Calculated properties

CoFe2 in Cmcm / PBEsol (remark: doubtful) / longitudinal speed of sound in a polycrystal 7.288 km/s / transverse speed of sound in a polycrystal 4.100 km/s / elastic Debye temperature 627.1 K
antiperovskite CSc3Tl / r2SCAN / longitudinal speed of sound in a polycrystal 5.990 km/s / transverse speed of sound in a polycrystal 3.783 km/s / elastic Debye temperature 466.4 K
Fe3MnPtNi7 in Pmmm / PBEsol / longitudinal speed of sound in a polycrystal 5.834 km/s / transverse speed of sound in a polycrystal 3.158 km/s / elastic Debye temperature 468.4 K
Au3Mn2Pd3 in Pmmm / PBEsol / longitudinal speed of sound in a polycrystal 4.347 km/s / transverse speed of sound in a polycrystal 2.167 km/s / elastic Debye temperature 291.8 K
double perovskite Ba2MoO6Zn / PET-OMAD-S (machine-learned potential) / longitudinal speed of sound in a polycrystal 5.591 km/s / transverse speed of sound in a polycrystal 2.921 km/s / elastic Debye temperature 412.0 K
TaAu3 in Pm-3m / PET-OMat-S (machine-learned potential) / longitudinal speed of sound in a polycrystal 3.125 km/s / transverse speed of sound in a polycrystal 1.041 km/s / elastic Debye temperature 134.0 K
InNiSn in F-43m / PET-OMat-S (machine-learned potential) / longitudinal speed of sound in a polycrystal 3.936 km/s / transverse speed of sound in a polycrystal 2.077 km/s / elastic Debye temperature 254.0 K
Co2Rh3 in Cmmm / PBEsol / longitudinal speed of sound in a polycrystal 6.101 km/s / transverse speed of sound in a polycrystal 3.328 km/s / elastic Debye temperature 476.6 K
B12Nb in Fm-3m / PET-OMat-S (machine-learned potential) / longitudinal speed of sound in a polycrystal 11.47 km/s / transverse speed of sound in a polycrystal 7.183 km/s / elastic Debye temperature 1195 K
BeO2 in Pa-3 / MACE-MPA-0 (machine-learned potential) / longitudinal speed of sound in a polycrystal 9.070 km/s / transverse speed of sound in a polycrystal 4.081 km/s / elastic Debye temperature 709.0 K
Co3V in I4/mmm / PBEsol / longitudinal speed of sound in a polycrystal 6.719 km/s / transverse speed of sound in a polycrystal 3.768 km/s / elastic Debye temperature 568.4 K
Ba2O6SeZn in Fm-3m / LDA / longitudinal speed of sound in a polycrystal 6.003 km/s / transverse speed of sound in a polycrystal 3.420 km/s / elastic Debye temperature 488.1 K
SnP2 in Pa-3 / SevenNet-0 (machine-learned potential) / longitudinal speed of sound in a polycrystal 4.158 km/s / transverse speed of sound in a polycrystal 2.089 km/s / elastic Debye temperature 249.9 K
rock salt AsGa / GFN1-xTB (tight binding) / longitudinal speed of sound in a polycrystal 3.929 km/s / transverse speed of sound in a polycrystal 1.806 km/s / elastic Debye temperature 224.4 K; vs experimental value: AsGa (F-43m): longitudinal speed of sound = 5.24 km/s, transverse speed of sound = 3.35 km/s (single crystal, 300 K, piezoelectrically active shear mode), Debye temperature = 344 K (0 K)
Co3Mn4Pt in P4/mmm / r2SCAN / longitudinal speed of sound in a polycrystal 5.789 km/s / transverse speed of sound in a polycrystal 3.224 km/s / elastic Debye temperature 462.0 K
TaIrGe in P-42m / PBEsol / longitudinal speed of sound in a polycrystal 4.648 km/s / transverse speed of sound in a polycrystal 2.307 km/s / elastic Debye temperature 293.9 K